1. KTlSSe (space group I212121, #24): GGA-PBEsol ΔEf -0.6 eV per atom
2. Ca2PtSe (space group R-3m): GGA-PBEsol (remark: doubtful: two programs disagree under PBEsol) ΔEf -1.2 eV per atom
3. AlLaAgIn (space group F-43m, #216): DFT-LDA ΔEf -0.3 eV per atom
4. Al2SiTe (space group I-42d, #122): revTPSS (remark: doubtful: it includes the strain energy of another functional's geometry) ΔEf -0.1 eV per atom
5. Hf6CuAg5 (space group Cmm2): N12 ΔEf -0.1 eV per atom
6. AgPt2Ga (space group I4/mmm): MS2 (remark: doubtful: it includes the strain energy of another functional's geometry) ΔEf -0.3 eV per atom
7. SnBiF5 (space group C2/c, #15): GGA-PBEsol ΔEf -2.3 eV per atom
8. Sr2LuFeO6 (space group Fm-3m): vdW-DF2 (remark: not the ground state) ΔEf -2.8 eV per atom
9. V2MoAl (space group P42/mmc, #131): DFT-LDA ΔEf -0.2 eV per atom
10. TaRh (space group P4/mmm, #123): RPA@r2SCAN ΔEf -0.5 eV per atom
11. Hf5Ta (space group P-62m): GGA-PBEsol ΔEf 0.1 eV per atom
12. HfW2SiC4 (space group P3m1): r2SCAN+rVV10 ΔEf 0.2 eV per atom
13. CsLiHfF6 (space group P312, #149): GGA-PBEsol (remark: doubtful: two programs disagree under PBEsol) ΔEf -3.4 eV per atom
14. GaAlSSe2 (space group Cc, #9): MS2 (remark: doubtful: it includes the strain energy of another functional's geometry) ΔEf -0.8 eV per atom
15. Ga4AlAs2P3 (space group Imm2, #44): PET-OMat-S (machine-learned potential) ΔEf -0.4 eV per atom
16. As2SnSe5 (space group P1, #1): PET-OMAD-S+D3(BJ) (machine-learned potential) ΔEf -0.1 eV per atom